First-principles data

[SevenNet-l3i5 (machine-learned potential)] CoPtCu5 (R3m, No. 160), (0001) biaxial strain, ε = -1.2%: cell volume per atom = 12.4 Å^3/atom
[r2SCAN meta-GGA] MoNiCu5 (Cm, No. 8): cell volume per atom = 12.0 Å^3/atom
[r2SCAN meta-GGA] Ru4NiAl5 (C2/m, No. 12), uniaxial strain ∥ [010]: -3%: cell volume per atom = 12.8 Å^3/atom
[MACE-MPA-0 (machine-learned potential)] Fe6GaGe (P4/mmm): cell volume per atom = 12.2 Å^3/atom